Calculated properties

crystal, symmetry, system, method, remark, result
MgCsRbBrCl₃, I4mm, +2% biaxial strain parallel to (001), DFT-PBEsol, -, "energy relative to the unstrained cell 3.063 meV/atom; mean in-plane stress, positive in tension 0.828 GPa"
Ca2Au2AsP, P3m1, +3.6% shear strain between [0001] and [11-20], DFT-r2SCAN, doubtful, energy relative to the unstrained cell 2.329 meV/atom; shear stress 0.960 GPa
CuAu-ordered In₀.₅Ga₀.₅P, -, uniaxial [001] strain of +0.5%, DFT-r2SCAN, -, "energy relative to the unstrained cell 0.123 meV/atom; uniaxial stress, positive in tension 0.400 GPa"
Sn3GeO8, P-4m2, -2% biaxial strain in the (110) plane, PET-OMat-S+D3(BJ) (machine-learned potential), -, "energy relative to the unstrained cell 6.076 meV/atom; mean in-plane stress, positive in tension -3.751 GPa"